Simulation summary

Cu3CSe in Pmmm, +1% uniaxial strain along [100] by PBE => unit cell dimension a 2.818 Å, lattice parameter b 3.833 Å, c-axis length 6.482 Å, ρ_calc 6.679 g/cc, mean NN distance 2.096 Å, shortest Cu–neighbor distance in the first coordination shell 1.916 Å
CaAu2Si2 in I4/mmm, tetragonal by SCAN => N(E) within ~0.2 eV of EF 0.278 states/eV per atom
La5LuO9 in P3m1 by PBE => ρ_calc 7.000 g/cc, mean NN distance 2.389 Å, unit cell dimension a 3.890 Å, c-axis length 18.35 Å, average nearest-neighbor distance at the 4-coordinate Lu site 2.263 Å
rock-salt ZrO by MACE-MPA-0 (machine-learned potential) => GH 61.01 GPa, E_VRH 170.6 GPa, elastic stiffness constant C11 378.8 GPa, elastic stiffness constant C12 230.7 GPa, elastic stiffness constant C44 53.58 GPa
GdCr4Al8 in I4/mmm, tetragonal by PBE+U => unit cell dimension a 8.958 Å, c-axis length 5.058 Å; vs observed: a = 8.967, c = 5.128 Å (CeMn4Al8 type)
ordered Hf0.5Zr0.5N in P4/mmm, tetragonal by vdW-DF-C09 => N(E) within ~0.2 eV of EF 0.308 states/eV per atom, Fermi-surface average of vF 10.29 10⁵ m/s
CuGaW2O8 in P2, monoclinic, under biaxial strain of +3% in the (001) plane, other dimensions fixed by PET-MAD-S 1.6+D3(BJ) (machine-learned potential) => energy difference ΔE with respect to the unstrained lattice 18.18 meV per atom, mean in-plane stress σ∥ (positive = tensile) 8.184 GPa
La3Sn in Pm-3m, cubic by PET-OMAD-S (machine-learned potential) => bulk modulus 47 GPa
cubic perovskite SrTiO3, 20 GPa by PBEsol => unit cell dimension a 3.782 Å, ρ_calc 5.632 g/cc, mean NN distance 2.048 Å, shortest Sr–neighbor distance in the first coordination shell 2.674 Å, largest Sr–ligand distance in the first coordination shell 2.674 Å, relative change in volume ΔV/V0 -8.508 %; vs observed: SrTiO3 (cubic perovskite, Pm-3m) at ambient pressure: a = 3.905 Å (bulk); SrTiO3 (cubic, Pm-3m) at ambient pressure: density 5.116 g/cm³ (single crystal, 293 K)
InGaO3 in Cm, monoclinic by PBEsol => me* 0.18 mₑ
TaLi2 in Cmmm, orthorhombic by MACE-MPA-0 (machine-learned potential) => volume per atom 17.2 Å³/atom
ordered MoS1.5Se0.5 in P3m1, trigonal by PBE (remark: doubtful: it includes the strain energy of another functional's geometry) => E_f -0.82 eV per atom